{"compound": "thenardite-type cadmium orthosilicate", "method": "the study of doping limits (r2SCAN, against HSE06's band edges)", "p-type doping limit above the valence-band top [eV]": 0.82, "n-type doping limit below the conduction-band bottom [eV]": -0.89}
{"compound": "rocksalt barium sulphide", "method": "the study of doping limits (r2SCAN, against HSE06's band edges)", "p-type doping limit above the valence-band top [eV]": -0.09, "n-type doping limit below the conduction-band bottom [eV]": -1.57}
{"compound": "Cs1 Cu1 Te3 Th1", "space_group": "#63", "method": "the study of doping limits (r2SCAN, against HSE06's band edges)", "p-type doping limit above the valence-band top [eV]": -0.54, "n-type doping limit below the conduction-band bottom [eV]": 0.31}
{"compound": "Lu1 S2 Tl1", "space_group": "#166", "method": "the study of doping limits (r2SCAN+rVV10, against HSE06's band edges)", "p-type doping limit above the valence-band top [eV]": -1.05, "n-type doping limit below the conduction-band bottom [eV]": 0.44}
{"compound": "Ca3 N1 Sb1", "space_group": "#221", "method": "the study of doping limits (r2SCAN+rVV10, against HSE06's band edges)", "p-type doping limit above the valence-band top [eV]": -0.52, "n-type doping limit below the conduction-band bottom [eV]": -1.07}
{"compound": "Ba1 Li2 Se4 Si1", "space_group": "#121", "method": "the study of doping limits (r2SCAN, against HSE06's band edges)", "p-type doping limit above the valence-band top [eV]": -0.21, "n-type doping limit below the conduction-band bottom [eV]": 0.77, "higher doping limit [eV]": 0.77}
{"compound": "rhombohedral potassium niobium oxide", "method": "the study of doping limits (r2SCAN, against HSE06's band edges)", "p-type doping limit above the valence-band top [eV]": 1.16, "n-type doping limit below the conduction-band bottom [eV]": -0.81}
{"compound": "Cd1 Hg2 S4 Zn1", "space_group": "#82", "method": "the study of doping limits (r2SCAN+rVV10, against HSE06's band edges)", "p-type doping limit above the valence-band top [eV]": -0.01, "n-type doping limit below the conduction-band bottom [eV]": -0.41}
{"compound": "Cu1 Mg2 P3 Sr2", "space_group": "#194", "method": "the study of doping limits (r2SCAN+rVV10, against HSE06's band edges)", "p-type doping limit above the valence-band top [eV]": -0.79, "n-type doping limit below the conduction-band bottom [eV]": 0.38}
{"compound": "Ag3 S4 Ta1", "space_group": "#215", "method": "the study of doping limits (r2SCAN+rVV10, against HSE06's band edges)", "p-type doping limit above the valence-band top [eV]": 0.10, "n-type doping limit below the conduction-band bottom [eV]": 1.10, "lower doping limit [eV]": 0.10}
{"compound": "Ba2 H2 Te1", "space_group": "#139", "method": "the study of doping limits (r2SCAN, against HSE06's band edges)", "p-type doping limit above the valence-band top [eV]": 1.65, "n-type doping limit below the conduction-band bottom [eV]": -1.04, "higher doping limit [eV]": 1.65}
{"compound": "Ba3 Ge1 O5", "space_group": "#130", "method": "the study of doping limits (r2SCAN, against HSE06's band edges)", "p-type doping limit above the valence-band top [eV]": 0.74, "n-type doping limit below the conduction-band bottom [eV]": 1.05}
{"compound": "Cl5 Ga1 Ru1", "space_group": "#15", "method": "the study of doping limits (r2SCAN, against HSE06's band edges)", "p-type doping limit above the valence-band top [eV]": -0.27, "n-type doping limit below the conduction-band bottom [eV]": 1.85, "higher doping limit [eV]": 1.85}
{"compound": "Li2BaSrSb2", "space_group": "Pmn21", "method": "the study of doping limits (r2SCAN+rVV10, against HSE06's band edges)", "p-type doping limit above the valence-band top [eV]": -0.82, "n-type doping limit below the conduction-band bottom [eV]": -0.41}
{"compound": "Hg1 K1 S3 Sb1", "space_group": "#15", "method": "the study of doping limits (r2SCAN+rVV10, against HSE06's band edges)", "p-type doping limit above the valence-band top [eV]": 0.77, "n-type doping limit below the conduction-band bottom [eV]": 0.69, "higher doping limit [eV]": 0.77}
{"compound": "Cl6 Ga1 Rh1", "space_group": "#43", "method": "the study of doping limits (r2SCAN, against HSE06's band edges)", "p-type doping limit above the valence-band top [eV]": -0.28, "n-type doping limit below the conduction-band bottom [eV]": -0.06, "higher doping limit [eV]": -0.06}
{"compound": "Cd1 K2 P2 Zn1", "space_group": "#187", "method": "the study of doping limits (r2SCAN, against HSE06's band edges)", "p-type doping limit above the valence-band top [eV]": -0.84, "n-type doping limit below the conduction-band bottom [eV]": -0.27}
{"compound": "Cu3 Mg2 O6 Ta1", "space_group": "#12", "method": "the study of doping limits (r2SCAN, against HSE06's band edges)", "p-type doping limit above the valence-band top [eV]": -0.40, "n-type doping limit below the conduction-band bottom [eV]": 1.33}
{"compound": "Cu2SiO3", "space_group": "Cmc21", "method": "the study of doping limits (r2SCAN, against HSE06's band edges)", "p-type doping limit above the valence-band top [eV]": -0.53, "n-type doping limit below the conduction-band bottom [eV]": 1.60}
{"compound": "Na3AuS2", "space_group": "R-3c", "method": "the study of doping limits (r2SCAN, against HSE06's band edges)", "p-type doping limit above the valence-band top [eV]": -0.11, "n-type doping limit below the conduction-band bottom [eV]": 0.86}
{"compound": "zinc antimonite", "space_group": "#135", "method": "the study of doping limits (r2SCAN, against HSE06's band edges)", "p-type doping limit above the valence-band top [eV]": 1.42, "n-type doping limit below the conduction-band bottom [eV]": 0.37}
{"compound": "Ac1 Cs1 Te2", "space_group": "#166", "method": "the study of doping limits (r2SCAN+rVV10, against HSE06's band edges)", "p-type doping limit above the valence-band top [eV]": 0.42, "n-type doping limit below the conduction-band bottom [eV]": -0.91}
{"compound": "Be2 Cu1 F1 O2", "space_group": "#166", "method": "the study of doping limits (r2SCAN, against HSE06's band edges)", "p-type doping limit above the valence-band top [eV]": -0.30, "n-type doping limit below the conduction-band bottom [eV]": 1.33}
{"compound": "Ba2ZnAs2", "space_group": "Ibam", "method": "the study of doping limits (r2SCAN+rVV10, against HSE06's band edges)", "p-type doping limit above the valence-band top [eV]": -0.37, "n-type doping limit below the conduction-band bottom [eV]": 0.16}
{"compound": "Cu3 K3 S2 Se1", "space_group": "#63", "method": "the study of doping limits (r2SCAN+rVV10, against HSE06's band edges)", "p-type doping limit above the valence-band top [eV]": -1.30, "n-type doping limit below the conduction-band bottom [eV]": 1.01}
{"compound": "Sr3Sn4Se7", "space_group": "C2", "method": "the study of doping limits (r2SCAN+rVV10, against HSE06's band edges)", "p-type doping limit above the valence-band top [eV]": -0.49, "n-type doping limit below the conduction-band bottom [eV]": 0.55}
{"compound": "Ba3SrO4", "space_group": "R-3m", "method": "the study of doping limits (r2SCAN, against HSE06's band edges)", "p-type doping limit above the valence-band top [eV]": 0.48, "n-type doping limit below the conduction-band bottom [eV]": -0.55}
{"compound": "LaLuSeS2", "space_group": "Pnma", "method": "the study of doping limits (r2SCAN, against HSE06's band edges)", "p-type doping limit above the valence-band top [eV]": -0.25, "n-type doping limit below the conduction-band bottom [eV]": -0.29, "higher doping limit [eV]": -0.25}
{"compound": "lanthanum oxyiodide", "space_group": "#129", "method": "the study of doping limits (r2SCAN+rVV10, against HSE06's band edges)", "p-type doping limit above the valence-band top [eV]": -0.34, "n-type doping limit below the conduction-band bottom [eV]": -0.39}
{"compound": "Al1 Ga1 Sb2", "space_group": "#115", "method": "the study of doping limits (r2SCAN+rVV10, against HSE06's band edges)", "p-type doping limit above the valence-band top [eV]": -0.66, "n-type doping limit below the conduction-band bottom [eV]": -0.27}
{"compound": "K1 Te2 Y1", "space_group": "#166", "method": "the study of doping limits (r2SCAN+rVV10, against HSE06's band edges)", "p-type doping limit above the valence-band top [eV]": -0.35, "n-type doping limit below the conduction-band bottom [eV]": -0.75}
{"compound": "Li1 O1 Rb1", "space_group": "#62", "method": "the study of doping limits (r2SCAN, against HSE06's band edges)", "p-type doping limit above the valence-band top [eV]": -0.15, "n-type doping limit below the conduction-band bottom [eV]": 0.70}